Cu₆Fe₂SnS₈ (space group P4̄m2, tetragonal) by DFT (r2SCAN) (remark: not the ground state) -> net magnetic moment 0.43 μB/atom
C₄H₉N (space group P2₁/c, monoclinic), [100], [010] shear strain component = +4.5% by rev-vdW-DF2 (remark: doubtful: the cell may not be fully relaxed) -> hole mass (harmonic mean over directions) 3.311 m_e
Ca2NbO4 (space group I4/mmm) by SCAN+rVV10 -> volume 13.4 Å³/atom
CrIrZn₄ (space group C2/m, monoclinic) by PET-OMat-S (machine-learned potential) (remark: not the ground state) -> formation energy -0.06 eV/atom